V_O near the SiO2/Si3N4 interface, 4.1 Å into the amorphous SiO2 from interface 2, at a site bonded to 2 Si by DFT-HSE06 (remark: one site in one model; includes a wider rearrangement of the stack; not converged with the cell's size; this method missed its lab check; includes rebonding) -> ε_vert(-1→-2) − E_VBM(a-Si3N4) 4.35 eV, Franck-Condon relaxation energy in charge state -2 after the vertical transition from -1 2.17 eV, mass-weighted structural difference between the equilibrium geometries in charge states -1 and -2 19.1 amu^½ Å